Task: estimate the DFT (r2SCAN) result for an O atom (bonded to 2 Ga and 1 Zn; 3.31 Å from the defect) at an O vacancy (charge 0; the missing O was bonded to 3 Ga; nearest metals Ga at 1.6 Å, Ga at 1.7 Å, Ga at 2.1 Å, Zn at 2.8 Å and Ga at 3.0 Å) in amorphous Ga-Zn-O with Ga:Zn = 5:1 (remark: not checked against measurements; a learned potential made the glass; with the core hole its sign may differ).
Answer: O 1s XPS binding energy shift (initial-state approximation) referenced to the mean of all O sites in the defect-free film -0.39 eV and initial-state contribution to the O 1s binding energy shift, referenced to the same atom with no defect present -0.19 eV